{"formula": "amorphous-phase Ga2O3", "case": "O atom (bonded to 3 Ga; 2.66 Å from the defect) at interstitial H (charge -1; as a hydroxyl; nearest metals Ga at 2.3 Å, Ga at 2.5 Å, Ga at 2.7 Å, Ga at 2.8 Å and Ga at 3.0 Å)", "xc": "r²SCAN", "remark": "such values missed their lab check; a learned potential made the glass; metals trap two of the electrons; includes a lasting rearrangement of the glass", "¹⁷O quadrupolar coupling constant C_Q [MHz]": 5.52, "EFG asymmetry parameter η": 0.41}
{"formula": "amorphous In-Ga-Zn oxide (In:Ga:Zn = 2:3:1)", "case": "O atom (bonded to 3 Ga; 2.46 Å from the defect) at an O vacancy holding two H (charge 0; as two H on metals; the missing O was bonded to 1 In and 2 Ga; nearest metals In at 1.9 Å, Ga at 2.0 Å, Ga at 2.5 Å, Ga at 3.2 Å and Ga at 3.6 Å)", "xc": "r²SCAN", "remark": "such values missed their lab check; a learned potential made the glass; includes a lasting rearrangement of the glass", "¹⁷O quadrupolar coupling constant C_Q [MHz]": 4.97, "EFG asymmetry parameter η": 0.21}
{"formula": "a-Ga-Zn-O (cation ratio Ga:Zn = 1:5)", "case": "O atom (bonded to 4 Zn; 2.82 Å from the defect) at an O vacancy (charge +2; the missing O was bonded to 4 Zn; nearest metals Zn at 1.6 Å, Zn at 1.9 Å, Zn at 2.2 Å, Zn at 2.5 Å and Zn at 3.1 Å)", "xc": "HSE06 on r2SCAN geometries", "remark": "such values missed their lab check; a learned potential made the glass; includes a lasting rearrangement of the glass", "¹⁷O quadrupolar coupling constant C_Q [MHz]": 3.44}
{"formula": "amorphous indium gallium zinc oxide with an atomic ratio of In:Ga:Zn = 4:1:1", "case": "O atom (bonded to 3 In and 1 Zn; 3.75 Å from the defect) at two interstitial H from a split H2 (charge 0; as one H on metal and a hydroxyl; the metals nearest to either H are In at 1.8 Å, In at 2.6 Å, In at 2.6 Å, In at 2.6 Å and In at 2.7 Å)", "xc": "LAK on r2SCAN geometries", "remark": "such values missed their lab check; a learned potential made the glass", "¹⁷O quadrupolar coupling constant C_Q [MHz]": 1.56}
{"formula": "amorphous indium gallium zinc oxide with an atomic ratio of In:Ga:Zn = 1:1:4", "case": "O atom (bonded to 1 Ga and 3 Zn at 1.87 to 2.10 Å), quenched structure 5, no defects", "xc": "HSE06 on r2SCAN geometries", "remark": "such values missed their lab check; a learned potential made the glass; the sign means little, as η is near 1", "¹⁷O quadrupolar coupling constant C_Q [MHz]": -1.94}
{"formula": "a-InGaZnO4 (cooling rate 3 K/ps)", "case": "O atom (bonded to 1 In and 3 Zn at 1.96 to 2.21 Å), quenched structure 6, no defects", "xc": "HSE06 on r2SCAN geometries", "remark": "such values missed their lab check; a learned potential made the glass", "¹⁷O quadrupolar coupling constant C_Q [MHz]": 3.62}
{"formula": "a-In-Zn-O (cation ratio In:Zn = 1:2)", "case": "O atom (bonded to 2 In and 2 Zn; 3.10 Å from the defect) at interstitial H (charge +1; as a hydroxyl; nearest metals Zn at 2.5 Å, Zn at 2.6 Å, Zn at 2.6 Å, Zn at 2.7 Å and Zn at 2.9 Å)", "xc": "HSE06 on r2SCAN geometries", "remark": "such values missed their lab check; a learned potential made the glass", "¹⁷O quadrupolar coupling constant C_Q [MHz]": 1.50}
{"formula": "a-Ga-Zn-O (cation ratio Ga:Zn = 5:1)", "case": "O atom (bonded to 3 Ga; 2.59 Å from the defect) at interstitial H (charge -1; as H on metal; nearest metals Zn at 1.7 Å, Ga at 1.7 Å, Zn at 2.5 Å, Ga at 2.9 Å and Ga at 3.1 Å)", "xc": "HSE06 on r2SCAN geometries", "remark": "such values missed their lab check; a learned potential made the glass; usually not the lowest form at this charge", "¹⁷O quadrupolar coupling constant C_Q [MHz]": 4.77}
{"formula": "amorphous In-Ga-Zn oxide (In:Ga:Zn = 1:3:2)", "case": "O atom (neighbours Ga at 1.94 Å (which has 4 O), Zn at 1.98 Å (4 O), Ga at 1.99 Å (6 O); 2.19 Å from the defect) at an O vacancy (charge 0; the missing O was bonded to 3 Ga; nearest metals Ga at 1.6 Å, Ga at 2.5 Å, Zn at 2.6 Å, Ga at 2.6 Å and Ga at 3.3 Å)", "xc": "r²SCAN", "remark": "such values missed their lab check; a learned potential made the glass", "¹⁷O quadrupolar coupling constant C_Q [MHz]": -3.78, "EFG asymmetry parameter η": 0.40}
{"formula": "a-In-Zn-O (cation ratio In:Zn = 2:1)", "case": "O atom (bonded to 2 In and 2 Zn; 3.16 Å from the defect) at an O vacancy holding one H (charge +1; as H on metal; the missing O was bonded to 3 In and 1 Zn; nearest metals Zn at 2.0 Å, In at 2.1 Å, In at 2.2 Å, In at 2.8 Å and In at 3.5 Å)", "xc": "LAK on r2SCAN geometries", "remark": "such values missed their lab check; a learned potential made the glass; the sign means little, as η is near 1", "¹⁷O quadrupolar coupling constant C_Q [MHz]": -1.60}
{"formula": "a-In-Ga-O (cation ratio In:Ga = 1:1)", "case": "O atom (bonded to 3 In; 3.33 Å from the defect) at an O vacancy (charge 0; the missing O was bonded to 3 In and 1 Ga; nearest metals In at 1.7 Å, Ga at 1.8 Å, In at 2.2 Å, In at 2.6 Å and Ga at 3.0 Å)", "xc": "LAK on r2SCAN geometries", "remark": "such values missed their lab check; a learned potential made the glass", "¹⁷O quadrupolar coupling constant C_Q [MHz]": 4.73}
{"formula": "a-In-Zn-O (cation ratio In:Zn = 1:1)", "case": "O atom (bonded to 3 In; 3.60 Å from the defect) at interstitial H (charge -1; as H on metal; nearest metals In at 1.8 Å, Zn at 2.6 Å, In at 3.1 Å, Zn at 3.1 Å and Zn at 3.1 Å)", "xc": "r²SCAN", "remark": "such values missed their lab check; a learned potential made the glass; usually not the lowest form at this charge", "¹⁷O quadrupolar coupling constant C_Q [MHz]": 6.35, "EFG asymmetry parameter η": 0.27}
{"formula": "a-Ga-Zn-O (cation ratio Ga:Zn = 1:1)", "case": "O atom (bonded to 1 Ga and 3 Zn; 3.42 Å from the defect) at interstitial H (charge -1; as H on metal; nearest metals Ga at 1.6 Å, Zn at 2.2 Å, Ga at 2.5 Å, Zn at 2.9 Å and Zn at 3.0 Å)", "xc": "HSE06 on r2SCAN geometries", "remark": "such values missed their lab check; a learned potential made the glass; usually not the lowest form at this charge", "¹⁷O quadrupolar coupling constant C_Q [MHz]": -3.96}
{"formula": "amorphous In-Ga-Zn oxide (In:Ga:Zn = 2:1:3)", "case": "O atom (bonded to 3 In and 1 Zn at 2.00 to 2.59 Å), defect-free, quenched sample 6", "xc": "r²SCAN", "remark": "such values missed their lab check; a learned potential made the glass; the sign means little, as η is near 1", "¹⁷O quadrupolar coupling constant C_Q [MHz]": 2.98, "EFG asymmetry parameter η": 1}
{"formula": "amorphous indium gallium zinc oxide with an atomic ratio of In:Ga:Zn = 1:2:1", "case": "O atom (bonded to 2 Ga and 1 Zn; 3.25 Å from the defect) at an O vacancy (charge 0; the missing O was bonded to 2 Ga and 1 Zn; nearest metals Ga at 1.6 Å, Ga at 1.9 Å, Zn at 2.6 Å, Ga at 3.0 Å and Ga at 3.1 Å)", "xc": "LAK on r2SCAN geometries", "remark": "such values missed their lab check; a learned potential made the glass", "¹⁷O quadrupolar coupling constant C_Q [MHz]": 5.03}
{"formula": "amorphous indium gallium zinc oxide with an atomic ratio of In:Ga:Zn = 3:2:1", "case": "O atom (bonded to 2 In and 2 Ga; 3.99 Å from the defect) at an O vacancy (charge 0; the missing O was bonded to 2 In and 2 Ga; nearest metals Ga at 1.7 Å, Ga at 1.8 Å, In at 2.0 Å, In at 2.4 Å and In at 3.5 Å)", "xc": "LAK on r2SCAN geometries", "remark": "such values missed their lab check; a learned potential made the glass; includes a lasting rearrangement of the glass", "¹⁷O quadrupolar coupling constant C_Q [MHz]": -2.59}
{"formula": "amorphous indium gallium zinc oxide with an atomic ratio of In:Ga:Zn = 5:1:6", "case": "O atom (bonded to 2 In, 1 Ga and 1 Zn at 1.88 to 2.39 Å), quenched structure 5, no defects", "xc": "HSE06 on r2SCAN geometries", "remark": "such values missed their lab check; a learned potential made the glass; the sign means little, as η is near 1", "¹⁷O quadrupolar coupling constant C_Q [MHz]": 1.90}
{"formula": "amorphous In-Ga-Zn oxide (In:Ga:Zn = 2:1:2)", "case": "O atom (bonded to 3 In; to 3 In and 1 Zn without the defect; 3.31 Å from the defect) at interstitial H (charge -1; as H on metal; nearest metals Zn at 1.6 Å, In at 2.1 Å, In at 2.6 Å, In at 3.0 Å and In at 3.4 Å)", "xc": "r²SCAN", "remark": "such values missed their lab check; a learned potential made the glass; usually not the lowest form at this charge", "¹⁷O quadrupolar coupling constant C_Q [MHz]": 5.13, "EFG asymmetry parameter η": 0.32}
{"formula": "amorphous indium gallium zinc oxide with an atomic ratio of In:Ga:Zn = 3:1:1", "case": "O atom (bonded to 3 In and 1 Ga; 3.56 Å from the defect) at interstitial H (charge +1; as a hydroxyl; nearest metals Ga at 2.4 Å, In at 2.6 Å, Ga at 2.6 Å, In at 2.9 Å and In at 2.9 Å)", "xc": "r²SCAN", "remark": "such values missed their lab check; a learned potential made the glass", "¹⁷O quadrupolar coupling constant C_Q [MHz]": 3.89, "EFG asymmetry parameter η": 0.49}
{"formula": "a-In-Zn-O (cation ratio In:Zn = 1:5)", "case": "O atom (bonded to 2 In and 2 Zn at 2.00 to 2.21 Å), quenched structure 5, no defects", "xc": "r²SCAN", "remark": "such values missed their lab check; a learned potential made the glass", "¹⁷O quadrupolar coupling constant C_Q [MHz]": 2.25, "EFG asymmetry parameter η": 0.41}
{"formula": "amorphous indium gallium zinc oxide with an atomic ratio of In:Ga:Zn = 10:1:1", "case": "O atom (bonded to 3 In and 1 Ga; 2.75 Å from the defect) at interstitial H (charge -1; as a hydroxyl; nearest metals Ga at 2.5 Å, In at 2.7 Å, In at 2.9 Å, In at 2.9 Å and In at 2.9 Å)", "xc": "LAK on r2SCAN geometries", "remark": "such values missed their lab check; a learned potential made the glass; metals trap two of the electrons, and in HSE06 such forms are almost never as stable as charge +1; the sign means little, as η is near 1", "¹⁷O quadrupolar coupling constant C_Q [MHz]": 2.28}
{"formula": "amorphous indium gallium zinc oxide with an atomic ratio of In:Ga:Zn = 1:1:2", "case": "O atom (bonded to 3 In and 1 Zn at 1.90 to 2.52 Å), quenched structure 8, no defects", "xc": "r²SCAN", "remark": "such values missed their lab check; a learned potential made the glass", "¹⁷O quadrupolar coupling constant C_Q [MHz]": -2.11, "EFG asymmetry parameter η": 0.81}
{"formula": "amorphous In-Zn oxide (In:Zn = 1:3)", "case": "O atom (bonded to 4 Zn; 3.02 Å from the defect) at an O vacancy with one H 4.1 Å away (charge -1; as H on metal; the missing O was bonded to 1 In and 3 Zn; the metals nearest to the vacant site are In at 1.4 Å, Zn at 1.8 Å, Zn at 2.1 Å, Zn at 2.7 Å and Zn at 3.3 Å)", "xc": "HSE06 on r2SCAN geometries", "remark": "such values missed their lab check; a learned potential made the glass; it may ionize in a larger cell; metals trap two of the electrons, and in HSE06 such forms are almost never as stable as charge +1", "¹⁷O quadrupolar coupling constant C_Q [MHz]": -2.39}
{"formula": "amorphous Ga-Zn oxide (Ga:Zn = 1:2)", "case": "O atom (bonded to 1 Ga and 2 Zn; 2.85 Å from the defect) at an O vacancy holding one H (charge -1; as H on metal; the missing O was bonded to 1 Ga and 3 Zn; nearest metals Ga at 1.8 Å, Zn at 2.1 Å, Zn at 2.2 Å, Zn at 2.8 Å and Zn at 3.2 Å)", "xc": "r²SCAN", "remark": "such values missed their lab check; a learned potential made the glass; metals trap two of the electrons, and in HSE06 such forms are almost never as stable as charge +1", "¹⁷O quadrupolar coupling constant C_Q [MHz]": 5.71, "EFG asymmetry parameter η": 0.32}